DFT (PBEsol) gives NbO₆RuSr₂ in I4/m, no. 87 a lattice parameter a of 5.574 Å, a unit-cell parameter c of 7.954 Å, a ρ of 6.251 g/cm^3 and an average nearest-neighbor distance ⟨dNN⟩ of 2.110 Å. Experiment gives Ru (hexagonal, P63/mmc) a density of 12.3 g/cm³ (298 K). DFT (PBEsol) gives face-centered cubic Ru a lattice parameter a of 3.768 Å, a ρ of 12.55 g/cm^3 and an average nearest-neighbor distance ⟨dNN⟩ of 2.664 Å.